CH$_{2}$CHNCH$_{2}$_ads → CH$_{2}$CHNCH_ads + H_ads on aluminum-terminated NiAl(100) was studied in harmonic transition-state theory on r2SCAN+rVV10//rev-vdW-DF2 (remark: the same calculation in rev-vdW-DF2 missed its lab check on barriers), where its log10 of the forward rate constant in s⁻¹ (200 °C) equals 3.2, its log10 of the forward rate constant in s⁻¹ (300 °C) equals 4.9, its log10 of the forward rate constant in s⁻¹ (400 °C) equals 6.2, its log10 of the backward rate constant in s⁻¹ (300 °C, per site at unit coverages) equals 7.0 and its log10 of the reaction probability per collision from the gas (300 °C) equals 0.0. Within r2SCAN+rVV10, a surface N atom (bonded to 2 Si, and to Si of the adsorbate; 0.1 Å below the adsorbate-free surface's top heavy atom; one of 2 alike) beside intact adsorbed Si2Cl6 on bare (0001) face of beta-Si$_{3}$N$_{4}$ (coverage 0.67 per nm²) (remark: the surface is metastable, as it has a lower form; partly dissociated, with a bond stretched by over 18%; at best metastable, as a reacted form is lower) is found to have a shortest bond length N-Si of 1.69 Å, a longest bond length N-Si of 1.80 Å and a bond length N-Si (to the adsorbate) of 1.94 Å. Ta(NtBu)(NEt2)3 adsorbed on Ge(100)-(2×1), with one OH and one H on each dimer, and every OH on the same side of the row (coverage 0.39 per nm², intact) was studied in r2SCAN+rVV10 (remark: at best metastable, as a reacted form is lower in r2SCAN+rVV10), where its net Bader charge on the adsorbate equals 0.05 e and its vacuum level shift on adsorption equals -0.32 eV. the activated complex through which GeH$_{2}$Cl$_{2}$ and SiH$_{4}$ exchange ligands in the gas phase to form GeH$_{3}$Cl and SiH$_{3}$Cl (singlet path) was studied in ωB97X-D3(BJ), where its Ge-Cl distance (breaking bond) equals 2.50 Å, its Ge-Cl Mayer bond order (breaking bond) equals 0.49, its Si-H distance (breaking bond) equals 1.62 Å, its Si-H Mayer bond order (breaking bond) equals 0.48, its Ge-H distance (forming bond) equals 1.67 Å and its Ge-H Mayer bond order (forming bond) equals 0.44.